Computed values

Crystal  Symmetry  Case  Theory  Isotropic ¹¹B hyperfine coupling a [MHz]  Axial ¹¹B hyperfine coupling b (A∥ = a + 2b) [MHz]  Quadrupole coupling eQVzz/h of ¹¹B [MHz]  Net spin on the atom (in its Voronoi cell) [electrons]
BN  #216  complex of a C substitutional on N and a C substitutional on N, charge +1, spin 1/2, about C2v symmetry, nucleus: B with 3 N at 1.56 to 1.57 Å and 1 C at 1.57 Å, 1.57 Å from the atom with the most spin, mean of 4 alike  DD-PBE0 on HSE06 geometries  -7.43  1.12  -1.03  0.003